Task: estimate the DFT (PBEsol) result for trigonal Ba2 S6 Ti1 V1 (space group P-3m1, #164) (+0.75% biaxial strain in the (0001) plane).
Answer: calculated band gap 0.0 eV